Calculated properties

B3LYP-D4/C-PCM gives the first intermediate in the aqueous cleavage of the Sn-O bond of Sn(OH)3-OGa(OH)2(H2O) (a cluster model of an oxide of In, Ga, Zn or Sn, such as IGZO or ITO) by HF with H3O⁺ (3 further explicit waters, etchant at 1 mol/L, its parts already together, a path on which the metal first binds the new group; at this point: with the bond whole and a new group other than water on the metal) an angle between the new bond and the bond to the leaving group of 86 degrees.